Calculated properties

InAs in F-43m, interstitial H at the antiphase boundary on (110), after sliding sideways from the ideal structure, charge +1; PBEsol on r2SCAN geometries (remark: not checked against measurements); E_seg at the most favorable fault site, negative for attraction to the fault: -0.445 eV
N on O's site in amorphous In-Ga-Zn oxide (In:Ga:Zn = 4:2:3), at an O site originally bonded to In at 2.05 Å, In at 2.10 Å, In at 2.11 Å, Fermi level at the conduction band minimum, against ½N2 and ½O2; HSE06 (remark: a learned potential made the glass; not checked against measurements, and a related check on crystals missed; one site in one model); energy of formation for charge state +1: 5.59 eV; energy of formation for charge state -1: 4.34 eV